Computed values

1. cubic Pd(110)/monoclinic Sr2B2O5(001): r2SCAN+rVV10 minimum atom–atom distance between film and substrate 2.14 Å, interfacial dipole shift 2.10 eV